Simulation summary

We ran r2SCAN+rVV10 on PhSH adsorbed on TiN(111), with a full layer of NH in the places of the next N (non-dissociative adsorption, θ = 1.08 nm⁻²) (remark: not checked against measurements; an idealized termination) and found that its E_slab+ads − E_slab − E_ads,free is -0.62 eV.
We ran rev-vdW-DF2//r2SCAN+rVV10 on SiH3(NiPr2) on hydroxylated α-cristobalite SiO2(101) with 4.9 Q3 silanols per nm² (non-dissociative adsorption, θ = 0.61 nm⁻²) (remark: the same calculation in r2SCAN+rVV10 missed its lab check) and found that its E_slab+ads − E_slab − E_ads,free is -0.71 eV.
When Mo(NMe2)4 adsorbed on Ru(0001), with a full layer of H in fcc hollows (non-dissociative adsorption, θ = 0.99 nm⁻²) is calculated with r2SCAN+rVV10 (remark: not checked against measurements; at best metastable, as a reacted form is lower in r2SCAN+rVV10), the E_slab+ads − E_slab − E_ads,free is -1.43 eV.
We ran HSE06-D3//r2SCAN+rVV10 on atomic O adsorbed on β-Si3N4(0001) with 6.0 OH and 6.0 NH per nm² (coverage 0.67 per nm²) (remark: not checked against measurements; the surface is metastable, as it has a lower form; a bond of the surface opens) and found that its E_slab+ads − E_slab − E_ads,free is -2.24 eV and its adsorption energy relative to ½ O2 is 0.48 eV.
When Al(CH3)3 adsorbed on Mo(110) precovered with 10.7 F per nm² (1.12 nm² cell) is calculated with RPBE//rev-vdW-DF2 (remark: the same calculation in rev-vdW-DF2 missed its lab check on clean surfaces; the layer rearranges into a higher form than its reference, and a lower one may exist; the layer has a lower arrangement that the search missed), the chemisorption or physisorption energy (negative if bound) is -0.17 eV.
When CO on Si-precovered (13.2 nm⁻²), Si-terminated C54-TiSi2(111) (1.36 nm² surface supercell) is calculated with rev-vdW-DF2 (remark: this method missed its lab check on clean surfaces; the surface itself rearranges; the search may have missed a lower arrangement of the layer), the chemisorption or physisorption energy (negative if bound) is -0.87 eV and the adsorption energy relative to that on the clean surface (positive = destabilized) is 0.47 eV.
When Rh(EtCp)(chd) adsorbed on Rh(111) (chd: 1,3-cyclohexadiene) is calculated with r2SCAN+rVV10//rev-vdW-DF2 (remark: the same calculation in rev-vdW-DF2 missed its lab check; the slab's lower magnetic state isn't used), the chemisorption or physisorption energy (negative if bound) is -1.91 eV and the ΔEf (vs. Rh(s), CH4(g), H2(g)) is 13.48 eV.
When TaCl5 adsorption on Si(100)-2×1 with a single Cl on each atom of every dimer (non-dissociative adsorption, θ = 0.85 nm⁻²) is calculated with rev-vdW-DF2//r2SCAN+rVV10 (remark: not checked against measurements), the E_slab+ads − E_slab − E_ads,free is -0.32 eV.
When acetylacetone (enol) adsorbed on bare monoclinic ZrO2(-111) (coverage 0.75 per nm², intact) is calculated with HSE06-D3//r2SCAN+rVV10 (remark: at best metastable, as a reacted form is lower in r2SCAN+rVV10), the E_slab+ads − E_slab − E_ads,free is -1.88 eV.
We ran r2SCAN+rVV10//rev-vdW-DF2 on PF3(ads) on P-precovered Ir(111) with an P areal density of 5.0 × 10^14 cm⁻² (1.61 nm² surface supercell) (remark: the same calculation in rev-vdW-DF2 missed its lab check on clean surfaces; the surface itself rearranges; the layer rearranges into a higher form than its reference, and a lower one may exist) and found that its chemisorption or physisorption energy (negative if bound) is -1.88 eV.
When SiI4 on bare alpha-Al2O3(0001) (non-dissociative adsorption, θ = 0.73 nm⁻²) is calculated with r2SCAN+rVV10 (remark: not checked against measurements; at best metastable, as a reacted form is lower in r2SCAN+rVV10), the E_slab+ads − E_slab − E_ads,free is -1.06 eV.
We ran RPBE-D3//r2SCAN+rVV10 on W(NtBu)2(NMe2)2 adsorbed on chlorinated monoclinic HfO2(-111), with 2.3 terminal Cl and 6.9 bridging Cl per nm² (non-dissociative adsorption, θ = 0.57 nm⁻²) (remark: not checked against measurements) and found that its E_slab+ads − E_slab − E_ads,free is -0.84 eV.
When HI adsorbed on Al/Ir-terminated IrAl(110) is calculated with rev-vdW-DF2 (remark: this method missed its lab check), the chemisorption or physisorption energy (negative if bound) is -0.62 eV.
We ran rev-vdW-DF2 on atomic F adsorbed on bare θ-TaN(0001), ending in Ta (1.12 adsorbates per nm²) (remark: the same calculation in r2SCAN+rVV10 missed its lab check; the surface is metastable, as it has a lower form) and found that its E_slab+ads − E_slab − E_ads,free is -6.07 eV and its adsorption energy relative to ½ F2 is -4.89 eV.
We ran RPA@PBEsol//r2SCAN+rVV10 on H2O adsorption on Ge(100)-2×1 with a single Cl on each atom of every dimer (non-dissociative adsorption, θ = 0.78 nm⁻²) (remark: not checked against measurements) and found that its E_slab+ads − E_slab − E_ads,free is -0.42 eV.
We ran vdW-DF2 on hexafluorobutadiene adsorbed on bare Pt(111) (coverage 0.94 per nm², intact) (remark: the same calculation in r2SCAN+rVV10 missed its lab check) and found that its E_slab+ads − E_slab − E_ads,free is -1.64 eV.